{"compound": "NH2 added to a Si dangling bond backed by two N and one O, near the interface between Si4O5N2 and the (001) face of Si", "system": "in the amorphous Si4O5N2, 4.1 Å away from interface 1", "method": "HISS", "remark": "one site in one model; the site was built around H, so may be tight; a lower structure may be missing; the passivant also bonds to other atoms; not checked against measurements", "binding energy (positive if bound) relative to a free NH2 radical, charge 0 before and after [eV]": 2.84, "binding energy of NH2 (positive for bound) referenced to the free NH2 radical, EF at the valence-band maximum of Si [eV]": 2.79, "passivation energy relative to a free NH2 radical (positive for binding), mid-gap Fermi level in Si [eV]": 2.84, "binding energy (positive if bound) relative to a free NH2 radical, Fermi level at the CBM of Si [eV]": 2.84}